Relaxed structures from a DFT study of interstitial H in amorphous In-Sn oxide (In:Sn = 1:1)

They can include metastable forms and reference structures, such as a clean host or a free molecule. Learned potentials proposed many of the starting structures, and made any amorphous part.

A periodic cell (HIn28O98Sn28, charge +1), relaxed in r2SCAN:
155
Lattice="12.6437 0 0 0 12.6437 0 0 0 12.6437" pbc="T T T"
In 3.055 11.365 0.01
O 8.363 11.602 0.027
Sn 12.64 0.186 0.201
In 6.806 6.097 0.336
O 10.803 6.639 0.52
In 7.626 9.705 0.538
O 1.17 4.286 0.744
Sn 3.223 5.034 0.749
O 11.079 3.825 0.776
O 3.313 9.34 0.836
O 2.26 6.752 0.931
O 6.368 8.048 0.952
O 10.835 0.443 1.152
In 8.591 0.608 1.202
O 3.238 2.923 1.245
O 8.322 4.961 1.318
O 1.123 11.51 1.319
O 5.147 5.146 1.358
O 0.304 8.66 1.41
In 10.755 8.426 1.628
O 6.012 10.588 1.644
O 3.818 12.532 1.607
O 0.638 1.561 1.776
In 5.189 2.303 1.763
O 6.595 0.8 1.901
Sn 4.901 8.938 2.14
In 11.127 2.132 2.284
O 8.959 2.389 2.337
In 11.146 5.416 2.252
O 8.729 9.091 2.337
O 11.143 10.424 2.258
Sn 1.542 3.323 2.519
Sn 0.426 10.183 2.733
In 2.168 0.351 2.778
O 2.744 4.956 2.898
Sn 5.482 12.079 2.889
In 1.954 7.033 3.017
O 4.03 7.385 3.113
O 8.577 12.175 3.103
O 12.338 3.765 3.213
Sn 8.085 3.997 3.189
O 12.58 6.622 3.276
O 6.036 3.463 3.447
In 5.108 5.544 3.449
O 10.111 7.216 3.513
Sn 9.608 10.562 3.528
O 7.285 5.861 3.557
O 1.833 9.044 3.581
O 4.324 10.485 3.619
O 4.608 1.195 3.666
O 6.26 8.471 3.706
O 9.915 4.54 3.87
Sn 8.106 7.726 3.889
O 2.109 2.075 3.976
O 1.266 11.571 4.006
O 10.82 1.769 4.379
O 11.834 9.325 4.597
In 9.061 0.717 4.764
O 8.777 9.401 4.902
Sn 2.702 10.315 4.872
O 10.5 11.702 4.886
O 6.457 12.495 4.891
Sn 11.328 3.595 5.048
Sn 11.646 7.295 4.976
Sn 5.911 1.866 5.07
O 7.867 2.502 5.07
O 4.726 6.025 5.435
In 5.228 8.035 5.473
O 12.065 5.313 5.67
O 0.854 7.346 5.943
O 7.506 7.382 5.903
In 2.21 2.237 6.038
O 3.338 8.754 6.003
O 3.471 11.806 5.954
O 0.123 2.603 6.124
Sn 11.781 10.738 6.086
O 2.531 4.314 6.261
O 1.185 10.254 6.411
O 4.515 2.44 6.479
O 6.102 9.584 6.482
In 5.513 11.5 6.511
O 10.54 7.238 6.657
O 6.755 4.535 6.774
Sn 1.078 5.497 6.827
O 9.463 0.696 6.907
O 10.371 3.231 6.862
In 4.587 4.626 6.929
In 8.155 9.515 6.878
O 12.419 12.402 6.86
Sn 11.434 1.412 7.112
O 6.697 1.3 7.305
In 8.213 3.104 7.285
O 10.311 10.007 7.267
Sn 7.797 6.207 7.428
Sn 1.786 8.514 7.365
O 2.107 1.151 7.744
In 2.348 11.72 7.798
O 2.147 6.696 8.119
O 7.428 11.179 8.056
O 8.997 4.924 8.239
Sn 10.725 8.318 8.316
O 4.645 12.068 8.331
O 8.479 8.035 8.445
Sn 8.224 0.307 8.505
O 0.339 4.759 8.501
O 0.069 8.948 8.509
Sn 5.029 1.418 8.618
O 2.792 9.719 8.62
In 10.953 4.698 8.724
O 4.001 4.949 8.89
O 6.49 6.302 8.915
O 11.859 1.836 8.989
O 8.644 2.205 9.174
O 5.882 3.102 9.424
O 5.463 8.934 9.422
O 0.937 11.778 9.38
O 10.949 6.73 9.614
In 1.215 1.263 9.72
O 9.628 12.422 9.85
O 6.595 0.433 9.907
O 3.521 1.454 9.888
In 2.2 5.418 9.912
In 6.09 10.995 9.874
O 10.601 9.426 10.03
Sn 5.51 4.973 10.234
Sn 7.073 7.856 10.171
Sn 3.657 9.12 10.303
Sn 0.104 10.142 10.265
In 10.331 1.679 10.47
H 12.502 6.145 10.609
O 1.511 3.19 10.712
O 10.736 3.949 10.743
O 2.73 7.473 10.909
O 7.521 9.722 10.937
In 6.949 2.211 11.069
O 0.479 5.66 11.186
O 4.438 10.769 11.157
O 5.693 6.723 11.279
O 8.513 6.956 11.342
O 1.883 9.975 11.348
In 9.721 10.926 11.284
Sn 10.463 7.66 11.376
O 12.492 8.363 11.399
O 7.122 4.371 11.476
O 3.708 4.608 11.477
O 11.826 11.412 11.592
O 12.082 1.75 11.67
In 3.276 2.284 11.752
O 1.896 0.486 11.927
Sn 12.549 3.763 11.878
O 8.809 2.013 12.045
O 5.298 2.134 12.326
In 9.21 4.117 12.294
Sn 1.595 8.276 12.507
O 9.787 9.167 12.544

A periodic cell (HIn28O98Sn28, charge +1), relaxed in HSE06:
155
Lattice="12.6437 0 0 0 12.6437 0 0 0 12.6437" pbc="T T T"
In 3.054 11.378 0.076
O 8.37 11.61 0.062
Sn 12.633 0.186 0.197
In 6.802 6.169 0.285
O 10.829 6.693 0.538
In 7.59 9.745 0.556
O 11.108 3.867 0.726
O 1.199 4.254 0.709
Sn 3.216 5.055 0.728
O 2.219 6.757 0.931
O 6.344 8.099 0.941
O 3.296 9.355 0.874
O 10.825 0.456 1.123
In 8.558 0.618 1.224
O 3.29 2.95 1.248
O 8.351 5.067 1.19
O 5.106 5.33 1.286
O 0.27 8.697 1.405
O 1.073 11.514 1.362
In 10.717 8.446 1.666
O 5.984 10.597 1.704
O 3.768 12.532 1.731
O 0.633 1.576 1.758
In 5.232 2.286 1.801
O 6.553 0.715 1.882
In 11.114 2.184 2.177
O 8.944 2.48 2.161
In 11.236 5.436 2.212
Sn 4.895 8.946 2.17
O 11.115 10.419 2.305
O 8.702 9.136 2.357
Sn 1.581 3.31 2.494
In 2.053 0.322 2.799
Sn 0.39 10.161 2.764
O 2.738 4.958 2.867
Sn 8.114 4.109 2.997
In 1.974 7.011 3.02
Sn 5.438 12.069 2.959
O 6.16 3.6 3.196
O 12.382 3.777 3.167
O 4.037 7.395 3.153
O 8.581 12.25 3.157
O 12.594 6.644 3.28
In 5.183 5.56 3.383
O 7.342 5.953 3.459
Sn 9.567 10.609 3.533
O 10.12 7.279 3.552
O 1.804 9.014 3.583
O 4.28 10.454 3.646
O 9.941 4.536 3.75
O 6.255 8.484 3.736
O 4.745 1.281 3.754
Sn 8.117 7.776 3.905
O 2.14 2.06 3.963
O 1.235 11.527 4.039
O 10.823 1.797 4.221
O 11.859 9.313 4.623
In 9.161 0.747 4.801
O 8.736 9.471 4.913
Sn 2.667 10.261 4.881
O 10.544 11.704 4.86
Sn 11.34 3.574 4.975
Sn 11.663 7.292 4.985
O 6.325 12.281 4.966
O 7.799 2.372 5.109
Sn 5.947 1.627 5.301
O 4.795 5.955 5.393
In 5.187 7.978 5.446
O 12.066 5.286 5.623
O 7.601 7.348 5.888
In 2.193 2.242 6.036
O 0.865 7.31 5.962
O 3.316 8.716 6.021
O 3.432 11.718 5.997
O 0.108 2.554 6.062
Sn 11.771 10.73 6.082
O 2.526 4.305 6.294
O 1.156 10.212 6.428
O 4.499 2.386 6.584
O 6.081 9.417 6.584
In 5.419 11.295 6.599
O 10.331 3.109 6.694
O 10.648 7.241 6.712
O 6.771 4.522 6.829
Sn 1.046 5.469 6.83
O 9.507 0.593 6.922
In 4.604 4.588 6.911
In 8.149 9.504 6.89
O 12.419 12.385 6.854
Sn 11.45 1.402 7.12
In 8.251 3.099 7.23
O 6.668 1.245 7.31
O 10.313 10.006 7.263
Sn 7.819 6.203 7.423
Sn 1.764 8.492 7.39
O 2.085 1.135 7.728
In 2.254 11.704 7.779
O 9.091 4.92 8.102
O 7.406 11.158 8.059
O 2.069 6.677 8.155
Sn 10.732 8.354 8.341
O 8.504 8.044 8.442
O 4.628 12.047 8.365
Sn 8.224 0.278 8.491
O 0.286 4.695 8.453
O 0.069 8.96 8.549
Sn 4.994 1.39 8.625
O 2.772 9.709 8.627
In 10.96 4.822 8.802
O 4.057 5.035 8.861
O 6.561 6.314 8.925
O 11.866 1.795 8.986
O 8.656 2.183 9.087
O 5.83 3.074 9.435
O 0.928 11.779 9.406
O 5.449 8.973 9.471
In 1.234 1.261 9.71
O 10.941 6.785 9.662
O 6.599 0.436 9.894
O 3.503 1.438 9.904
In 2.293 5.514 9.943
In 6.082 11.019 9.923
O 9.59 12.423 9.875
O 10.606 9.45 10.057
Sn 5.547 4.981 10.207
Sn 7.08 7.895 10.158
Sn 3.641 9.177 10.322
Sn 0.106 10.143 10.294
In 10.323 1.678 10.433
O 1.522 3.135 10.726
O 10.742 3.946 10.732
H 12.56 6.201 10.657
O 2.746 7.527 10.941
O 7.511 9.749 10.951
In 6.908 2.208 11.067
O 0.528 5.618 11.133
O 5.712 6.738 11.233
O 4.427 10.794 11.206
O 8.513 7.02 11.331
In 9.725 10.948 11.317
O 7.12 4.367 11.428
Sn 10.459 7.707 11.411
O 12.508 8.366 11.408
O 1.878 10 11.379
O 3.705 4.634 11.454
O 11.826 11.412 11.601
O 12.059 1.746 11.668
In 3.282 2.276 11.768
Sn 12.575 3.74 11.846
O 1.906 0.468 11.987
O 8.79 2.013 11.977
O 5.294 2.125 12.349
In 9.209 4.078 12.265
Sn 1.594 8.316 12.544
O 9.779 9.194 12.572

A periodic cell (In28O98Sn28), relaxed in r2SCAN:
154
Lattice="12.6437 0 0 0 12.6437 0 0 0 12.6437" pbc="T T T"
In 3.046 11.33 0.013
O 8.394 11.563 0.047
Sn 12.642 0.191 0.2
In 6.791 6.072 0.322
O 10.804 6.609 0.527
In 7.63 9.672 0.518
O 11.083 3.818 0.786
O 1.19 4.26 0.806
Sn 3.213 5 0.754
O 3.326 9.314 0.835
O 6.37 8.024 0.949
O 2.302 6.745 0.959
O 10.831 0.426 1.152
In 8.59 0.594 1.192
O 3.254 2.887 1.268
O 8.299 4.948 1.312
O 1.114 11.489 1.319
O 5.139 5.136 1.366
O 0.299 8.63 1.393
In 10.746 8.407 1.601
O 6.024 10.567 1.643
O 3.817 12.495 1.62
O 0.642 1.537 1.792
In 5.203 2.28 1.767
O 6.595 0.767 1.889
Sn 4.909 8.918 2.134
O 11.14 10.401 2.228
In 11.129 2.133 2.256
O 8.949 2.386 2.307
In 11.181 5.396 2.251
O 8.735 9.071 2.315
Sn 1.563 3.293 2.551
Sn 0.421 10.151 2.719
In 2.158 0.317 2.772
O 2.777 4.931 2.935
Sn 5.489 12.054 2.891
In 1.981 7.004 3.042
O 8.573 12.169 3.102
O 12.358 3.749 3.231
Sn 8.087 3.986 3.179
O 4.056 7.379 3.165
O 12.601 6.603 3.272
O 6.047 3.442 3.448
In 5.096 5.495 3.462
O 10.122 7.202 3.497
Sn 9.607 10.553 3.496
O 7.283 5.844 3.561
O 1.849 9.026 3.555
O 4.335 10.458 3.625
O 4.632 1.175 3.675
O 6.286 8.476 3.695
O 9.92 4.521 3.853
Sn 8.117 7.705 3.879
O 2.128 2.032 3.99
O 1.258 11.54 4.002
O 10.826 1.752 4.331
O 11.859 9.317 4.568
In 9.087 0.699 4.768
O 10.533 11.691 4.834
O 8.786 9.393 4.878
Sn 2.701 10.292 4.861
O 6.462 12.456 4.89
Sn 11.323 3.566 5.044
Sn 11.657 7.286 4.957
Sn 5.924 1.831 5.096
O 7.874 2.472 5.069
In 5.216 8.008 5.432
O 4.74 5.993 5.452
O 12.031 5.302 5.671
O 0.877 7.317 5.899
O 7.519 7.363 5.889
O 3.469 11.786 5.942
In 2.211 2.221 6.049
O 3.336 8.733 5.996
O 0.128 2.575 6.114
Sn 11.795 10.738 6.053
O 2.531 4.301 6.246
O 1.19 10.234 6.396
O 4.511 2.426 6.489
O 6.087 9.548 6.465
In 5.508 11.465 6.499
O 10.549 7.305 6.619
O 10.352 3.139 6.807
O 6.753 4.517 6.791
Sn 1.06 5.468 6.81
In 8.139 9.503 6.846
O 12.444 12.397 6.829
O 9.479 0.614 6.906
In 4.576 4.614 6.969
Sn 11.44 1.392 7.126
O 10.294 10.055 7.232
O 6.686 1.276 7.285
In 8.236 3.102 7.272
Sn 7.799 6.197 7.426
Sn 1.775 8.491 7.352
O 2.144 1.132 7.753
In 2.362 11.694 7.794
O 7.418 11.159 8.042
O 9.078 4.927 8.135
O 2.079 6.678 8.12
Sn 10.708 8.378 8.285
O 4.645 12.031 8.317
O 0.334 4.655 8.449
O 8.453 8.048 8.422
Sn 8.224 0.286 8.496
O 0.065 8.958 8.478
Sn 5.015 1.39 8.604
O 2.794 9.685 8.613
In 10.989 4.804 8.848
O 3.937 4.979 8.913
O 6.506 6.267 8.926
O 11.869 1.763 9.007
O 8.627 2.191 9.155
O 5.833 3.094 9.409
O 5.465 8.909 9.421
O 0.954 11.755 9.37
O 10.844 6.797 9.535
In 1.234 1.23 9.729
O 6.589 0.416 9.889
O 3.546 1.363 9.916
In 2.059 5.424 9.94
In 6.084 10.973 9.862
O 9.603 12.423 9.872
O 10.639 9.472 10.002
Sn 5.453 4.967 10.245
Sn 7.09 7.832 10.17
Sn 3.658 9.095 10.303
Sn 0.104 10.134 10.257
In 10.331 1.682 10.476
O 1.543 3.106 10.727
O 10.666 3.914 10.748
O 2.738 7.447 10.915
O 7.518 9.706 10.933
In 6.935 2.208 11.042
O 0.412 5.599 11.179
O 4.436 10.749 11.151
O 5.685 6.724 11.275
O 8.534 6.928 11.332
O 1.883 9.941 11.35
In 9.743 10.907 11.288
Sn 10.538 7.587 11.36
O 12.491 8.369 11.387
O 7.088 4.357 11.465
O 3.719 4.565 11.499
O 11.84 11.423 11.584
O 12.068 1.781 11.706
In 3.288 2.26 11.753
O 1.897 0.45 11.941
Sn 12.582 3.809 11.872
O 8.784 1.992 12.04
O 5.307 2.097 12.329
In 9.201 4.09 12.313
Sn 1.579 8.214 12.487
O 9.806 9.114 12.497

A periodic cell (HIn28O98Sn28, charge -1), relaxed in r2SCAN:
155
Lattice="12.6437 0 0 0 12.6437 0 0 0 12.6437" pbc="T T T"
In 3.085 11.365 0.003
O 8.333 11.591 0.01
Sn 0.032 0.287 0.135
In 6.839 6.12 0.361
O 10.828 6.641 0.479
In 7.681 9.674 0.632
O 1.232 4.284 0.745
O 11.11 3.858 0.775
Sn 3.309 5 0.755
O 2.472 6.796 0.872
O 6.342 8.055 1.03
O 10.871 0.456 1.08
O 1.198 11.585 1.068
O 0.427 8.419 1.169
In 8.633 0.525 1.258
O 3.28 2.868 1.254
O 8.413 5.026 1.361
O 5.215 5.147 1.397
O 3.138 9.692 1.384
In 10.909 8.405 1.613
O 3.933 12.584 1.579
O 6.052 10.546 1.745
O 0.67 1.542 1.784
In 5.186 2.138 1.766
O 6.684 0.747 2.104
In 11.114 2.152 2.227
O 8.929 2.425 2.195
Sn 4.861 8.94 2.248
In 10.977 5.421 2.283
Sn 0.961 10.013 2.25
O 8.884 9.06 2.396
O 11.527 10.242 2.376
Sn 1.536 3.316 2.501
In 2.296 0.416 2.764
O 2.777 4.911 2.853
Sn 5.512 12.006 2.986
In 1.87 6.911 3.056
O 8.832 12.028 3.09
O 12.339 3.774 3.205
Sn 8.041 3.957 3.191
O 12.368 6.737 3.236
O 3.962 7.365 3.157
O 5.998 3.379 3.457
In 5.091 5.538 3.474
O 7.238 5.815 3.59
O 9.919 7.071 3.638
O 4.58 1.086 3.748
Sn 9.919 10.414 3.654
O 1.471 11.457 3.716
O 6.181 8.402 3.773
O 1.601 8.882 3.753
O 4.397 10.445 3.809
O 9.872 4.44 3.878
Sn 8.035 7.749 3.946
O 2.141 2.111 3.981
O 10.762 1.743 4.266
In 9.082 0.602 4.767
O 11.377 9.222 4.845
O 8.574 9.527 4.892
Sn 2.636 10.263 4.868
O 6.501 12.445 4.936
O 7.892 2.427 5.034
Sn 11.315 3.515 5.027
H 1.836 6.147 4.958
O 10.652 11.736 4.962
Sn 5.94 1.83 5.071
Sn 11.376 7.208 5.075
O 4.68 5.952 5.467
In 5.127 7.969 5.553
O 11.972 5.274 5.652
O 7.391 7.37 5.945
O 0.091 2.43 6.033
O 3.201 8.697 6.011
O 3.395 11.766 5.984
In 2.213 2.205 6.051
Sn 11.711 10.661 6.255
O 0.225 7.501 6.436
O 1.119 10.283 6.376
O 4.567 2.362 6.516
O 2.568 4.17 6.511
In 5.439 11.461 6.495
Sn 1.167 5.6 6.568
O 5.955 9.533 6.576
O 10.128 7.108 6.741
O 10.367 3.148 6.825
O 6.806 4.52 6.765
O 9.457 0.632 6.915
In 8.033 9.468 6.885
In 4.631 4.58 6.995
Sn 11.425 1.355 7.154
O 12.294 12.262 7.211
O 6.754 1.277 7.326
In 8.236 3.072 7.296
O 10.147 9.977 7.331
Sn 1.652 8.546 7.398
Sn 7.899 6.203 7.45
O 2.01 1.116 7.73
In 2.347 11.722 7.841
O 2.248 6.724 7.932
O 7.376 11.144 8.089
O 9.022 4.84 8.284
O 0.372 4.867 8.309
Sn 10.616 8.302 8.334
O 4.628 12.067 8.34
Sn 8.236 0.25 8.525
O 8.318 8.035 8.493
Sn 5.086 1.414 8.603
O 12.579 9.158 8.556
In 11.018 4.776 8.715
O 2.694 9.71 8.654
O 4 4.928 8.935
O 6.527 6.21 8.949
O 11.878 1.9 8.993
O 8.654 2.156 9.186
O 5.93 3.09 9.434
O 5.375 8.893 9.418
O 10.797 6.728 9.575
O 1.13 11.825 9.557
In 1.246 1.351 9.719
In 2.056 5.342 9.69
O 3.537 1.554 9.811
O 6.592 0.393 9.921
In 6.048 10.952 9.895
O 9.662 12.421 9.868
O 10.253 9.316 10.039
Sn 6.994 7.832 10.18
Sn 5.504 4.946 10.275
Sn 3.58 9.032 10.306
Sn 0.224 10.198 10.331
In 10.361 1.714 10.467
O 1.502 3.308 10.621
O 10.765 4.009 10.744
O 2.719 7.284 10.696
O 7.389 9.671 11.022
In 6.999 2.184 11.065
O 4.389 10.677 11.186
O 0.599 5.787 11.262
O 5.647 6.704 11.32
Sn 10.334 7.654 11.345
O 12.291 8.42 11.255
In 9.722 10.907 11.29
O 8.409 6.952 11.422
O 1.9 9.675 11.44
O 7.129 4.339 11.542
O 3.843 4.458 11.541
O 11.838 11.443 11.557
O 12.136 1.857 11.65
In 3.361 2.302 11.723
O 1.962 0.6 11.877
Sn 12.585 3.926 11.853
O 8.858 1.992 12.032
Sn 1.25 7.589 12.125
O 5.37 1.965 12.339
In 9.218 4.085 12.329
O 9.797 9.18 12.605

A periodic cell (HIn28O98Sn28, charge -1), relaxed in HSE06:
155
Lattice="12.6437 0 0 0 12.6437 0 0 0 12.6437" pbc="T T T"
In 3.084 11.354 0.01
O 8.35 11.583 0.049
Sn 0.041 0.301 0.122
In 6.825 6.131 0.355
O 10.809 6.678 0.508
O 1.244 4.238 0.713
In 7.681 9.672 0.653
O 11.111 3.892 0.767
Sn 3.304 4.995 0.759
O 2.421 6.764 0.856
O 6.346 8.06 1.045
O 1.19 11.579 1.047
O 10.879 0.47 1.062
O 0.428 8.443 1.141
In 8.63 0.502 1.304
O 3.296 2.87 1.255
O 8.375 5.02 1.332
O 5.198 5.181 1.401
O 3.154 9.684 1.375
In 10.922 8.427 1.625
O 3.911 12.557 1.592
O 0.683 1.535 1.772
In 5.195 2.131 1.77
O 6.064 10.53 1.792
O 6.667 0.714 2.101
O 8.917 2.431 2.144
In 11.108 2.177 2.18
Sn 0.97 10.013 2.234
In 11.011 5.435 2.289
Sn 4.864 8.935 2.259
O 8.903 9.048 2.429
O 11.539 10.227 2.417
Sn 1.54 3.305 2.484
In 2.28 0.414 2.762
O 2.745 4.908 2.83
In 1.866 6.901 3.044
Sn 5.481 12.001 2.992
Sn 8.048 3.968 3.14
O 3.953 7.353 3.119
O 8.846 12.033 3.136
O 12.355 3.775 3.186
O 12.36 6.76 3.24
O 6.043 3.378 3.422
In 5.134 5.582 3.465
O 7.264 5.812 3.595
O 4.581 1.116 3.715
O 9.905 7.048 3.71
O 1.608 8.872 3.723
Sn 9.918 10.405 3.68
O 1.496 11.435 3.692
O 9.886 4.405 3.815
O 6.17 8.341 3.79
O 4.385 10.426 3.808
O 2.125 2.104 3.976
Sn 8.042 7.747 3.985
O 10.785 1.746 4.196
In 9.149 0.618 4.788
H 1.837 6.077 4.945
O 11.355 9.217 4.877
O 8.563 9.531 4.915
Sn 2.627 10.231 4.856
O 6.409 12.427 4.94
Sn 5.941 1.815 5.044
O 7.882 2.375 5.04
Sn 11.319 3.499 5
O 10.684 11.728 4.952
Sn 11.374 7.21 5.101
O 4.709 5.944 5.463
O 11.959 5.261 5.641
In 5.133 7.961 5.583
In 2.194 2.221 6.044
O 0.078 2.428 6.031
O 7.413 7.361 5.974
O 3.198 8.679 6.006
O 3.37 11.716 5.987
Sn 11.705 10.662 6.263
O 0.272 7.486 6.386
O 1.103 10.254 6.364
O 4.601 2.379 6.48
In 5.4 11.442 6.502
O 2.561 4.163 6.552
Sn 1.156 5.589 6.561
O 5.959 9.532 6.578
O 10.32 3.05 6.721
O 6.812 4.532 6.818
O 10.185 7.148 6.794
O 9.488 0.546 6.93
In 8.027 9.485 6.906
In 4.635 4.565 6.987
Sn 11.424 1.348 7.159
O 12.33 12.274 7.157
In 8.236 3.07 7.275
O 10.145 10.009 7.349
O 6.764 1.271 7.351
Sn 1.646 8.535 7.391
Sn 7.901 6.208 7.484
O 2.035 1.117 7.712
In 2.295 11.717 7.805
O 2.223 6.717 7.932
O 7.379 11.14 8.126
O 9.096 4.845 8.187
O 0.352 4.889 8.307
O 4.629 12.077 8.332
Sn 10.591 8.351 8.371
Sn 8.238 0.249 8.527
O 8.309 8.052 8.505
Sn 5.112 1.398 8.621
O 12.566 9.155 8.562
O 2.676 9.706 8.637
In 11.03 4.88 8.787
O 4.024 4.961 8.932
O 11.891 1.859 8.993
O 6.573 6.207 8.996
O 8.676 2.156 9.145
O 5.364 8.896 9.437
O 5.919 3.083 9.458
O 1.12 11.823 9.534
O 10.756 6.784 9.621
In 1.278 1.351 9.697
In 2.067 5.346 9.678
O 3.551 1.573 9.806
O 6.591 0.397 9.933
In 6.046 10.955 9.909
O 9.635 12.442 9.902
O 10.233 9.351 10.073
Sn 6.982 7.847 10.203
Sn 5.509 4.945 10.284
Sn 3.563 9.049 10.289
Sn 0.231 10.203 10.329
In 10.36 1.731 10.447
O 1.497 3.309 10.593
O 10.772 4.024 10.749
O 2.712 7.305 10.693
In 6.987 2.188 11.079
O 7.347 9.672 11.055
O 0.605 5.781 11.246
O 4.361 10.69 11.167
O 5.647 6.7 11.322
O 12.284 8.43 11.252
In 9.747 10.948 11.328
O 8.398 6.999 11.446
Sn 10.312 7.699 11.381
O 1.892 9.678 11.422
O 7.128 4.344 11.534
O 11.856 11.454 11.544
O 3.849 4.453 11.551
O 12.118 1.876 11.662
In 3.369 2.305 11.72
Sn 12.596 3.92 11.835
O 1.958 0.611 11.864
O 8.855 2.007 11.997
Sn 1.24 7.588 12.106
In 9.213 4.062 12.345
O 5.367 1.966 12.351
O 9.801 9.214 12.634

A periodic cell (HIn28O98Sn28, charge +1), relaxed in r2SCAN:
155
Lattice="12.6437 0 0 0 12.6437 0 0 0 12.6437" pbc="T T T"
O 9.826 9.234 0.008
In 3.116 11.39 0.014
Sn 0.051 0.298 0.106
In 6.839 6.135 0.364
O 10.851 6.674 0.507
In 7.694 9.714 0.644
O 1.215 4.354 0.725
Sn 3.318 5.018 0.75
O 11.107 3.855 0.762
O 2.543 6.841 0.774
O 10.878 0.469 1.026
O 6.363 8.086 1.004
O 1.208 11.609 1.054
In 8.623 0.545 1.245
O 0.479 8.421 1.208
O 3.269 2.93 1.263
O 8.416 5.045 1.364
O 5.213 5.166 1.397
O 3.163 9.716 1.38
O 3.94 12.625 1.579
In 10.922 8.41 1.677
O 6.07 10.589 1.741
O 0.675 1.584 1.752
In 5.178 2.173 1.774
O 6.688 0.79 2.112
In 11.123 2.121 2.233
O 8.947 2.446 2.195
Sn 4.896 8.976 2.234
In 10.992 5.413 2.282
Sn 0.964 10.078 2.267
O 8.898 9.08 2.405
O 11.541 10.261 2.39
Sn 1.514 3.383 2.491
In 2.301 0.475 2.756
In 1.889 7.055 2.829
O 2.71 5.015 2.856
Sn 5.517 12.041 2.989
O 3.974 7.411 3.134
O 8.849 12.046 3.073
O 12.3 3.763 3.184
Sn 8.046 3.969 3.201
O 12.473 6.679 3.216
O 5.987 3.42 3.459
In 5.115 5.595 3.466
O 7.271 5.839 3.597
O 10.035 7.123 3.608
O 4.564 1.116 3.75
O 6.234 8.398 3.745
O 1.636 8.929 3.74
Sn 9.936 10.449 3.662
O 1.494 11.51 3.72
O 4.434 10.462 3.817
O 9.868 4.486 3.903
Sn 8.102 7.756 3.933
O 2.124 2.172 3.963
O 10.736 1.742 4.287
In 9.028 0.613 4.755
O 11.464 9.242 4.867
O 8.637 9.522 4.9
Sn 2.664 10.307 4.866
O 6.516 12.494 4.932
O 7.872 2.466 5.037
Sn 11.304 3.523 5.007
Sn 11.553 7.233 5.022
O 10.649 11.754 4.991
Sn 5.91 1.877 5.069
O 4.694 6.025 5.456
In 5.173 8.032 5.513
O 12.072 5.248 5.616
O 7.504 7.382 5.941
In 2.197 2.255 6.026
O 0.065 2.449 6.046
O 0.726 7.376 5.989
O 3.282 8.769 6.038
O 3.428 11.804 5.984
O 2.496 4.313 6.287
Sn 11.72 10.675 6.277
O 1.141 10.298 6.386
O 4.509 2.438 6.493
In 5.474 11.489 6.507
O 6.016 9.559 6.561
O 10.339 3.177 6.812
O 6.746 4.52 6.761
Sn 1.047 5.527 6.796
O 10.507 7.11 6.78
O 9.414 0.667 6.895
In 4.574 4.627 6.944
In 8.072 9.487 6.89
Sn 11.387 1.335 7.11
O 6.706 1.306 7.313
In 8.181 3.071 7.276
O 12.26 12.26 7.284
Sn 7.805 6.169 7.45
Sn 1.715 8.539 7.351
O 10.144 10.009 7.362
O 1.975 1.161 7.705
In 2.389 11.761 7.838
O 2.12 6.714 8.068
O 7.374 11.167 8.09
O 8.996 4.866 8.265
Sn 10.607 8.318 8.344
O 4.621 12.095 8.347
Sn 8.224 0.272 8.525
O 0.291 4.816 8.476
O 8.403 7.963 8.469
O 12.583 9.085 8.5
Sn 5.066 1.445 8.612
In 10.946 4.381 8.652
O 2.655 9.716 8.68
O 11.788 2.035 8.933
O 3.992 4.918 8.899
O 6.477 6.255 8.941
O 8.668 2.176 9.167
O 5.939 3.108 9.437
O 5.4 8.919 9.402
O 1.148 11.866 9.532
In 1.213 1.402 9.694
O 10.971 6.636 9.672
O 3.502 1.624 9.787
In 2.139 5.333 9.83
O 9.664 12.413 9.848
O 6.586 0.421 9.917
H 11.917 6.527 9.942
In 6.068 10.974 9.912
O 10.192 9.245 10.055
Sn 7.005 7.85 10.183
Sn 5.504 4.955 10.264
Sn 3.609 9.046 10.3
Sn 0.286 10.217 10.28
In 10.34 1.675 10.499
O 1.491 3.337 10.65
O 2.744 7.306 10.705
O 10.725 3.98 10.764
O 7.418 9.677 11.014
In 6.972 2.197 11.081
O 0.528 5.854 11.223
O 12.287 8.453 11.229
O 4.402 10.691 11.184
O 5.663 6.714 11.313
In 9.752 10.919 11.29
O 8.432 6.943 11.395
Sn 10.304 7.7 11.434
O 1.912 9.685 11.436
O 7.117 4.351 11.548
O 3.803 4.504 11.504
O 11.865 11.44 11.506
O 12.168 1.84 11.572
In 3.339 2.307 11.729
O 1.98 0.606 11.866
Sn 12.555 3.947 11.853
O 8.829 1.978 12.037
Sn 1.264 7.658 12.104
O 5.337 2.001 12.344
In 9.195 4.063 12.352
O 8.339 11.614 12.627
